With PBE0-D3(BJ), we obtain for gaseous Al(CH2CHCH2)(N(CH3)2)2 a Al-C distance (centre to ligand) of 1.97 Å, a Al-N distance (centre to ligand) of 1.779 Å, an intrinsic atomic orbital charge on the central Al of 1.16 e and a Bader charge on the central Al of 2.38 e.
With transition-state theory on rev-vdW-DF2//r2SCAN+rVV10, we obtain for the reaction [C8H11O2Si]* + Mo(CO)6 → [C8H11O2Si]Mo(CO)5* + CO at a full inhibitor layer of trimethoxy(phenyl)silane (bound by SiPh(OMe)3 + H* → SiC8H11O2* + CH4O; 2.1 per nm²), less one molecule per cell, on non-crystalline SiO2 with 4.1 surface OH groups per square nanometer (1.45 nm² cell, gas at 10 Pa) (remark: not checked against measurements; one patch of a glass that a learned potential made; the reference layer relaxed to a lower form; the slab has a lower form; with estimated vibrations) a log10 of the rate constant of the reaction from the adsorbed state in s⁻¹ (250 °C) of -4.0.
With LC-ωPBE-D3(BJ)/SMD//B3LYP-D4, we obtain for the aqueous cleavage of the Hf-N bond of Hf(NH2)3-NHHf(NH2)3 (a cluster model of a nitrogen-rich nitride of Hf) by H2O2 (keeping its O-O bond) (3 further explicit waters, etchant at 1 mol/L, a path on which the metal first binds the new group) (remark: this method missed its lab check; in ωB97M-V/SMD it lies below a neighboring minimum, so is no barrier from that side; includes the metal's uptake of water; the metal may hold too few waters; forms with a further bridge, which can be much lower, were left out) a Gibbs energy of the third transition state relative to the separated reactants (Hf-N breaks, 25 °C) of -455.4 kJ/mol.
With r2SCAN meta-GGA, we obtain for one H sitting in an O vacancy of amorphous Ga-Zn oxide having Ga:Zn = 2:1 (charge 0, with H bonded to Ga at 1.62 Å, Ga at 1.75 Å, and 2.53 Å from the nearest O) (remark: a learned potential made the glass) a Bader charge of H of -0.47 e.
Calculations on the reaction SiH2* → SiH* + H* (decomposition of an adsorbed fragment; the group's H moves to a surface Si atom that is bonded to its site) bridging neighbouring atoms of two dimers in one row (Si and Si) on otherwise clean Si(001)-2×1, with one Ge atom just under the site (2.36 nm² cell) with HSE06-D3(BJ)//r2SCAN+rVV10 (remark: not checked against measurements; a state with two lone dangling bonds may have a lower, spin-polarized form) yield a reaction energy of 0.30 eV.
Calculations on the gas-phase reaction In(NH2)3 → In(NH2)2 + NH2 with a collision-limit estimate on r2SCAN-D4//PBE0-D3(BJ) (remark: not checked against measurements) yield a log10 of an upper bound on the high-pressure rate constant in s⁻¹ (200 °C) of -11.3, a log10 of an upper bound on the high-pressure rate constant in s⁻¹ (300 °C) of -6.2 and a log10 of an upper bound on the high-pressure rate constant in s⁻¹ (400 °C) of -2.5.
With B3LYP-D4/C-PCM with no outer waters, we obtain for [GeF(OH)5]2- (solvent: water) (octahedral, singlet) a highest harmonic wavenumber of 3812 cm-1.
With r2SCAN+rVV10, we obtain for a free-standing (100) slab of tetragonal (P42/nmc) Hf0.5Zr0.5O2 with 8 cation layers (indexed on a 3.6 × 3.6 × 5.2 Å cell, Hf and Zr in alternate planes, at -3% biaxial strain, bare) (remark: not checked against measurements; the film left that phase as it relaxed, and what it became depends on the search) a spacing between cation layers 1 and 2 (counted from the face with the higher vacuum level) of 1.681 Å, a spacing between cation layers 2 and 3 (counted from the face with the higher vacuum level) of 2.018 Å, a spacing between cation layers 3 and 4 (counted from the face with the higher vacuum level) of 2.008 Å, a spacing between cation layers 4 and 5 (counted from the face with the higher vacuum level) of 1.951 Å, a spacing between cation layers 5 and 6 (counted from the face with the higher vacuum level) of 2.010 Å and a spacing between cation layers 6 and 7 (counted from the face with the higher vacuum level) of 2.010 Å.
With r2SCAN + dilute-defect thermodynamics with r2SCAN vibrations, we obtain for antisite Al on the Li sublattice in intermetallic Al3Li (Pm-3m) (remark: not checked against measurements) a log10 of the equilibrium concentration per lattice site at 400 °C (stoichiometric crystal) of -2.3, a log10 of the equilibrium concentration per lattice site at 400 °C (0.2 at.% excess Al) of -2.2 and a log10 of the equilibrium concentration per lattice site at 400 °C (0.2 at.% excess Li) of -2.4.
With RPBE//rev-vdW-DF2, we obtain for the reaction SiClF3* → SiF3* + Cl* on Si-terminated tetragonal WSi2(112) an energy of the transition state relative to the gas-phase reactant of 0.82 eV.
With CCSD(T)//PBE0-D3(BJ), we obtain for the gas-phase reaction Ru(acac)2(CO)2 → Ru(acac)2(CO) + CO (acac: acetylacetonate) (remark: the same calculation in ωB97M-V missed its lab check) a reaction enthalpy at 298 K of 166.7 kJ/mol.
With r2SCAN+rVV10, we obtain for a surface Ru atom (bonded to H, 6 Al and 4 Ru, and to Si of the adsorbate; 0.1 Å above the adsorbate-free surface's top heavy atom) beside reacted SiHMe3 (split into C2H6Si (on Ru), H (on Ru) and CH3 (on Ru)) on bare RuAl(110) surface (coverage 1.00 per nm²) (remark: other products may be lower) a bond length Ru-H of 1.65 Å, a shortest bond length Ru-Al of 2.57 Å, a longest bond length Ru-Al of 2.68 Å, a shortest bond length Ru-Ru of 2.98 Å, a longest bond length Ru-Ru of 3.06 Å and a bond length Ru-Si (to the adsorbate) of 2.40 Å.
Calculations on BuSH adsorbed on bare Mo(110) (coverage 0.89 per nm², reacted: split into C4H9S (on Mo) and H (on Mo), 1 S-H bond opened) with r2SCAN+rVV10 (remark: this method missed its lab check; other products may be lower) yield a reactive adsorption energy from the gas (negative if exothermic) of -3.80 eV.
Calculations on the reaction Al(CF3COO)3* + 3 H* (on O) → Al vacancy holding 3 H + Al(CF3COO)3(g) at a top Al atom (originally bonded to 3 O) on bare (0001) surface of α-Al2O3 (1.37 nm² cell) with r2SCAN+rVV10 (remark: not checked against measurements; a state may be metastable) yield a desorption energy of the etch product of 6.12 eV.
Calculations on NbBr4 adsorbed on the Si-terminated NbSi2(10-12) surface with RPBE//rev-vdW-DF2 (remark: the same calculation in rev-vdW-DF2 missed its lab check on binding energies) yield a harmonic free energy of adsorption at 10 Pa (200 °C) of -0.15 eV, a harmonic free energy of adsorption at 10 Pa (300 °C) of 0.15 eV and a harmonic free energy of adsorption at 10 Pa (400 °C) of 0.44 eV.
Calculations on the reaction Si-O + HCl → Si-Cl + H-O of one molecule with one Si-O bond in amorphous-phase Si2N2O (at one 1.63 Å bond picked as typical, with the attacked Si bonded to 2 O and 2 N, and the leaving O to 2 Si at an angle of 135° to the bond) with r2SCAN+rVV10 (remark: a learned potential made the glass) yield a theoretical gap of the cell at Γ (before the molecule comes) of 3.60 eV.
With HSE06 on r2SCAN geometries, we obtain for the full screw dislocation in Si (silicon) (Fd-3m) (Burgers vector 1/2⟨110⟩, line along ⟨110⟩, core structure: shuffle set, in the middle of a six-membered ring, dipole array with cores 19 Å apart) (remark: this method missed its lab check) a highest filled level above the bulk valence band (with a bulk gap of 1.15 eV) of 0.26 eV and a lowest empty level above the bulk valence band (with a bulk gap of 1.15 eV) of 0.84 eV.
Calculations on the step NH3* + Cl* → NH2* + HCl* on Al3Ti(110) with Al termination with optB88-vdW//rev-vdW-DF2 (remark: not checked against measurements) yield a reaction energy (each species adsorbed separately) of 0.93 eV.
Calculations on the reaction AlH3(N(CH3)3)* → AlH2(N(CH3)3)* + H* on Al/Ni-terminated NiAl(110) precovered with 1.8 (Cp) per nm² (1.64 nm² cell) with rev-vdW-DF2 (remark: this method missed its lab check on clean surfaces' barriers) yield an activation barrier from the adsorbed reactant of 0.19 eV and an energy of the transition state relative to the gas-phase reactant of -1.67 eV.
With B2GP-PLYP-D3(BJ)//ωB97X-D3(BJ), we obtain for the gas-phase dissociative electron attachment e⁻ + Ir(allyl)(CO) → Ir(CO)⁻ + allyl (remark: not checked against measurements) a thermochemical threshold energy at 0 K of 1.66 eV.
Calculations on In-site As in wurtzite indium nitride (P63mc) (charge +2, no free-carrier scattering, 1e20 defects/cm³) with HSE06 (partly with r2SCAN force constants) + T-matrix and Boltzmann transport (remark: the same calculation in r2SCAN missed its lab check on dopants that give free carriers; the defect's scattering is probably a little low) yield a lattice thermal conductivity at 300 K (perpendicular to c) of 68.5 W/(m K) and a lattice thermal conductivity at 300 K (along c) of 70.8 W/(m K).
Calculations on interstitial C at the asymmetric 22° grain boundary (10 -9 -1 7)/(5 -11 6 7) in hcp Ru (site ranked 85 of 101 from the most stable by a learned potential, 0.84 solute atoms per nm²) with r2SCAN meta-GGA yield a shortest C-Ru distance of 1.95 Å, a Bader charge of the C solute of -0.89 e and a Voronoi volume of the C solute of 8.1 Å³.
Calculations on the reaction Y(OH)2(g) + e⁻ → Y(OH)(g) + OH⁺(g) + 2e⁻ with B2GP-PLYP-D3(BJ)//ωB97X-D3(BJ) (remark: not checked against measurements) yield a thermochemical threshold energy at 0 K of 17.88 eV.
With LAK on r2SCAN geometries, we obtain for a Ga atom (bonded to 4 O; 3.92 Å from the defect) at an O vacancy holding one H (charge -1; as H on metal; the missing O was bonded to 4 Zn; nearest metals Zn at 1.6 Å, Zn at 1.8 Å, Zn at 1.9 Å, Zn at 2.1 Å and Zn at 2.9 Å) in non-crystalline Ga-Zn oxide of metal composition Ga:Zn = 1:2 (remark: such values missed their lab check; a learned potential made the glass; it may ionize in a larger cell; metals trap two of the electrons, and in HSE06 such forms are almost never as stable as charge +1) a quadrupole coupling C_Q of ⁷¹Ga of 17.2 MHz.
With transition-state theory on rev-vdW-DF2//r2SCAN+rVV10, we obtain for diethylzinc adsorbed on bare TiN(100) surface (1.16 nm² cell) (remark: not checked against measurements) a Arrhenius activation energy of molecular desorption (250 °C) of 0.83 eV, a log10 of the rate constant of molecular desorption in s⁻¹ (150 °C) of 7.4, a log10 of the rate constant of molecular desorption in s⁻¹ (250 °C) of 9.3, a log10 of the rate constant of molecular desorption in s⁻¹ (350 °C) of 10.6 and a log10 of the rate constant of molecular desorption in s⁻¹ (450 °C) of 11.5.
Calculations on an N atom (bonded to O, and to 3 Ir of the surface) of intact adsorbed NO on Ir(111) (clean surface) (coverage 0.98 per nm²) with PBEsol ΔSCF on r2SCAN+rVV10 geometries yield a core-level N 1s binding energy (from the Fermi level, calibrated to one measured line) of 400.76 eV.
Calculations on gaseous SiH3(tBu) (name: (tert-butyl)silane) with ωB97M-V without VV10//ωB97X-D3(BJ) yield a dipole moment of 0.81 D.
Calculations on one chlorine atom incorporated on the zirconium sublattice of ZrSi2 at 4.6 Å below the silicon-terminated (021) face (axes c < a < b, Cl relaxes off the site) with r2SCAN+rVV10 on rescaled rev-vdW-DF2 geometries (remark: the same calculation in rev-vdW-DF2 missed its lab check on pure metals) yield a substitution energy (Cl taken from gaseous HCl minus ½ H2, Zr returned to solid Zr) of 5.76 eV.
With r2SCAN meta-GGA, we obtain for Be-site Ge in wurtzite beryllium oxide a Bader charge of the Ge atom (defect charge -4) of -1.36 e.
Calculations on (2,4-dimethylpentadienyl)(ethylcyclopentadienyl)ruthenium adsorbed on a full inhibitor layer of acetic acid (bound by AcOH + NH2* → C2H3O2* + NH3; 4.3 per nm²), less one molecule per cell, on a-Si3N4 slab terminated by NH2 (4.3 nm⁻²) and NH (4.3 nm⁻²) (1.16 nm² cell) with transition-state theory on r2SCAN+rVV10 (remark: not checked against measurements; one patch of a glass that a learned potential made; the slab has a lower form; with estimated vibrations) yield a Arrhenius activation energy of molecular desorption (250 °C) of 0.90 eV, a log10 of the prefactor of molecular desorption in s⁻¹ (250 °C) of 18.9, a log10 of the rate constant of molecular desorption in s⁻¹ (150 °C) of 8.2, a log10 of the rate constant of molecular desorption in s⁻¹ (250 °C) of 10.3 and a log10 of the rate constant of molecular desorption in s⁻¹ (350 °C) of 11.6.
Calculations on an O atom (bonded to 1 In, 2 Ga and 1 Zn at 1.87 to 2.22 Å) in a-InGaZnO4 obtained at a quenching rate of 270 K ps⁻¹ (defect-free, quenched sample 5) with HSE06 on r2SCAN geometries (remark: such values missed their lab check; a learned potential made the glass) yield a quadrupole coupling C_Q of ¹⁷O of 4.19 MHz.
Calculations on monoclinic (P21/c) HfO2 with Y on 12.5% of the cation sites and compensating vacancies on 3.12% of the O sites, with the dopants clustered on neighbouring sites (stress-free, Hf28Y4O62 cell) with DFT (PBEsol) yield a mean static permittivity (at fixed strain) of 17.7, a lowest principal static permittivity (at fixed strain) of 15.2, a middle principal static permittivity (at fixed strain) of 18.0 and a highest principal static permittivity (at fixed strain) of 19.8.